r²SCAN predicts that the phosphorus interstitial in NiSi2 (nickel disilicide) (Fm-3m, No. 225) (remark: not checked against measurements; the real crystal may never be dilute in its defects; may not be converged with the cell's size) has an E_f − E_f,min for P sites, Ni-rich limit bounded by zero native defect formation energy of 3.62 eV, an E_f − E_f,min for P sites, Si-rich limit bounded by zero native defect formation energy of 2.92 eV and an E_f − E_f,min for P sites at mid-range chemical potentials of 3.25 eV.